Simulation summary

- La13Zn2 (space group P-1), Ga_{Zn} defect, 1 of 4 replaced: GGA-PBEsol density of states within about 0.4 eV of the Fermi level 1.366 states/eV per atom
- (100) Cu2NiAsS4 surface (space group I-42m), 13.0 Å thick film: GGA-PBEsol density of states within about 0.2 eV of the Fermi level 0.498 states/eV per atom
- tristrontium aluminate (space group I4/mmm): r²SCAN+D4 formation energy -3.2 eV/atom [experimental value: Sr3Al2O6 (Pa-3): formation enthalpy = -844.79 kcal/mol (298 K)]
- Cu4GaP10 (space group R3m), Va_{Cu}× defect (6-fold site), calculated in a cell of 30 atoms: HSE density of states within about 0.4 eV of the Fermi level 0.304 states/eV per atom
- BiSb7O12 (space group P1): GGA-PBEsol electron effective mass 0.83 m_e
- Au5SiSb (space group P4/mmm), Va_{Sb}× defect, calculated in a cell of 28 atoms: GGA-PBEsol density of states within about 0.4 eV of the Fermi level 0.308 states/eV per atom
- WMoSn (space group I4/mmm): HSE density of states within about 0.4 eV of the Fermi level 0.261 states/eV per atom
- Ir21AlCd2 (space group Immm): r²SCAN+SOC density of states within about 0.4 eV of the Fermi level 0.834 states/eV per atom
- (101) Cs2TeCl4I2 surface (space group I4/mmm), 12.5 Å thick film: GGA-PBEsol electron affinity 3.8 eV
- CsHIF7 (space group P-1), Tl_{Cs} defect, 1 of 4 replaced: HSE calculated widest gap near the Fermi level 6.441 eV, calculated gap between filled and empty levels 6.441 eV
- cobalt(II) selenide (space group P-3m1): DFT-LDA density of states within about 0.4 eV of the Fermi level 0.956 states/eV per atom
- BaNiGa3 (space group I4mm): SevenNet-l3i5 (machine-learned potential) elastic constant C44 22.19 GPa, Poisson's ratio (Hill average) 0.333, longitudinal speed of sound in a polycrystal 3.623 km/s, transverse speed of sound in a polycrystal 1.812 km/s, elastic Debye temperature 218.3 K
- Zr3Ti5Cd4Au4 (space group Pm): GGA-PBEsol density of states within about 0.4 eV of the Fermi level 0.733 states/eV per atom, energy of mixing from Ti2CdAu and Zr2CdAu in the P21/m structure 14.69 meV/atom
- Ti2NbSn (space group P4/mmm): HSE density of states within about 0.4 eV of the Fermi level 0.679 states/eV per atom
- (100) barium sulfate surface (space group Pnma), 4.4 Å thick film: GGA-PBEsol calculated smallest direct gap 5.196 eV
- (010) NiCu2Al2 surface (space group Cm), 5.3 Å thick film: r²SCAN surface energy 1.9 J/m2